InAlP2 [P-4m2], In vacancy by r2SCAN with HSE06 band edges -> (2-/3-) thermodynamic transition level above the valence band edge 1.48 eV, (2-/3-) thermodynamic transition level below the conduction band edge 0.79 eV